Simulation summary

compound & space group & case & functional & remark & principal ²⁷Al hyperfine coupling of smallest magnitude [MHz] & aluminum-27 A-tensor principal value ranked second by magnitude [MHz] & principal ²⁷Al hyperfine coupling of largest magnitude [MHz] \\
\hline
wurtzite AlN & P63mc & Hf on Al's site, charge 0, spin 1/2, about Cs symmetry, nucleus: Al with 4 N at 1.87 to 1.89 Å, 3.26 Å from the atom with the most spin & HSE06 & the isotropic part lacks core polarization & 33.4 & 33.4 & 38.4 \\
theta-Al$_{2}$O$_{3}$ & C2/m, monoclinic & N–vacancy defect pair (NO–VAl), charge -1, spin 1/2, on the Al site with 4 O at a mean 1.77 Å and the O site with 3 Al at a mean 1.79 Å, about C1 symmetry, nucleus: Al with 5 O at 1.82 to 1.97 Å and 1 N at 2.02 Å, part of the defect, 2.02 Å from the atom with the most spin & HSE06 & this charge is never the stable one; the isotropic part lacks core polarization & -9.40 & -13.2 & -13.7 \\